First-principles data

Crystal, System, Theory, Remark, Binding energy (positive if bound) relative to interstitial F 7.5 Å into the Ge (Fermi level at the VBM of Ge) [eV], Binding energy (positive if bound) relative to interstitial F 7.5 Å into the Ge (Fermi level at mid-gap of Ge) [eV], Binding energy (positive if bound) relative to interstitial F 7.5 Å into the Ge (Fermi level at the CBM of Ge) [eV]
trivalent germanium center (three Ge-Ge back bonds) plus added fluorine near the (001) Ge/GeO2 boundary, "d_int = 1.4 Å (in Ge, from interface #2)", DFT (r2SCAN), "one site in one model; the site was built around H, so may be tight; a lower structure may be missing; not checked against measurements", 1.50, 1.24, 0.97